DFT results

| formula | case | functional | remark | binding energy (positive if bound) relative to interstitial H 5.2 Å into the amorphous Al2O3 (Fermi level at the VBM of amorphous InGaZnO4) [eV] | binding energy (positive if bound) relative to interstitial H 5.2 Å into the amorphous Al2O3 (Fermi level at mid-gap of amorphous InGaZnO4) [eV] | binding energy (positive if bound) relative to interstitial H 5.2 Å into the amorphous Al2O3 (Fermi level at the CBM of amorphous InGaZnO4) [eV] |
|---|---|---|---|---|---|---|
| O-deficient site (V_O) with added H close to the a-Al2O3/a-InGaZnO4 interface | d_int = 0.4 Å (in a-Al2O3, from interface #2) | r2SCAN meta-GGA | one site in one model; the defect moves or rebonds away from this site; an unsure charge correction; a lower structure may be missing; the passivant doesn't stay bonded at the defect; its depth differs with its charge; not checked against measurements | 0.18 | 0.18 | 0.18 |